Simulation summary

cubic BAs (F-43m), P substituting for B (P_B), charge state +1, 1 unpaired electron / DFT-PBEsol (remark: rough, as its electronic state depends on the k-points) / P–As distance to the 3 nearest As neighbors: 2.32 Å / stretching force constant between phosphorus and each of its 3 nearest arsenic atoms: 7.0 eV/Å² / distance between P and its 4th closest As neighbour: 2.33 Å / bond-stretching force constant k between P and its 4th closest As atom: 8.7 eV/Å²